DFT results

[HSE06 ΔSCF on r2SCAN geometries] amorphous In-Zn-O with In:Zn = 1:3, Zn atom (with a share of the trapped electrons; neighbours O at 1.92, 1.95 and 2.33 Å; nearest metal In at 2.51 Å; 2.68 Å from the defect) at interstitial H (charge -1; as a hydroxyl; nearest metals Zn at 2.5 Å, Zn at 2.6 Å, Zn at 2.7 Å, Zn at 2.7 Å and In at 2.9 Å) (remark: not checked against measurements; a learned potential made the glass; it may ionize in a larger cell; metals trap two of the electrons, and in HSE06 such forms are almost never as stable as charge +1; includes a lasting rearrangement of the glass; without the cell's charged background, about 0.2 eV higher per unit of positive charge): Zn 2p binding energy relative to the average for zinc in the defect-free film = 0.20 eV
[HSE06 ΔSCF on r2SCAN geometries] amorphous multicomponent oxide with In, Ga and Zn cations in a mole ratio of 3:2:1, Zn atom (neighbours O at 1.93, 1.97, 1.99 and 2.06 Å; nearest metal Ga at 3.10 Å), defect-free, quenched sample 8 (remark: not checked against measurements; a learned potential made the glass): Zn 2p binding energy relative to the average for zinc in the defect-free film = 0.06 eV
[r2SCAN ΔSCF] amorphous Ga-Zn-O with Ga:Zn = 1:1, Zn atom (neighbours O at 1.89, 1.94, 1.97 and 2.09 Å; nearest metal Zn at 2.90 Å; 3.49 Å from the defect) at an O vacancy (charge +2; the missing O was bonded to 1 Ga and 3 Zn; nearest metals Ga at 2.1 Å, Zn at 2.7 Å, Zn at 2.8 Å, Zn at 2.9 Å and Ga at 3.2 Å) (remark: not checked against measurements; a learned potential made the glass; includes a lasting rearrangement of the glass; without the cell's charged background, about 0.2 eV higher per unit of positive charge): Zn 2p binding energy relative to the average for zinc in the defect-free film = -0.25 eV
[LAK ΔSCF on r2SCAN geometries] amorphous In-Zn-O with In:Zn = 1:2, Zn atom (neighbours O at 1.98, 1.99, 1.99 and 2.08 Å; H at 1.83 Å; nearest metal Zn at 2.91 Å; 1.83 Å from the defect) at interstitial H (charge -1; as H on metal; nearest metals Zn at 1.8 Å, In at 1.9 Å, In at 2.3 Å, Zn at 2.8 Å and Zn at 3.2 Å) (remark: not checked against measurements; a learned potential made the glass; usually not the lowest form at this charge; includes a lasting rearrangement of the glass; without the cell's charged background, about 0.2 eV higher per unit of positive charge): Zn 2p binding energy relative to the average for zinc in the defect-free film = -0.13 eV